| formula | case | theory | remark | valence band maximum below the vacuum level [eV] |
|---|---|---|---|---|
| Sb4Se3Te3 | S atom occupying a Te lattice site (S_Te) (site 3 of 3) in a sheet, 1 of 6 replaced | HSE06@PBE | doubtful | 5.33 |